Simulation summary

With r²SCAN, we obtain for CsInBiSb [Pc] (temperature: 300, doping: 20) an electron m*_cond at n = 10²⁰ cm⁻³ and 300 K of 0.47 m_0, an n-type Fermi surface complexity factor N_v*K* at 10²⁰ cm⁻³ and 300 K of 1.8, a doping-optimized n-type power factor at room temperature for a 10 fs scattering time of 6.6 μW/(cm K²), a best-axis power factor S²σ at optimal electron doping at room temperature for a relaxation time of 10 fs of 11.3 μW/(cm K²), a best-to-worst-axis S²σ ratio at room temperature, at the electron concentration that maximises the best-axis S²σ of 19.3 and a hole m*_cond at p = 10²⁰ cm⁻³ and 300 K of 0.47 m_0.